Formula  Space group  Theory  Result
Hf₃CrN₄ (hafnium chromium nitride)  R3̄m  r²SCAN  N(E) within ~0.2 eV of E_F 0.273 states/eV per atom; electron spin polarization in an energy window around E_F -13.55 %; highest spin moment of any atom 2.399 μB
Sn₅Pb₂Si₃ (tin lead silicide)  Imm2  r²SCAN  N(E) within ~0.2 eV of E_F 0.150 states/eV per atom